Calculated properties

formula & case & theory & remark & Al segregation energy with respect to the middle of the slab (negative values favor segregation) [eV per Al] \\
\hline
freestanding (-111)-oriented monoclinic HfO2 (P21/c) thin film with a thickness of 6 cation layers & bare, doped with 1 Al for Hf and 1 interstitial H per 44 Å² cell, dopants in the second cation layer & PBEsol on r2SCAN+rVV10 geometries & the same calculation in r2SCAN+rVV10 missed its lab check & -0.230 \\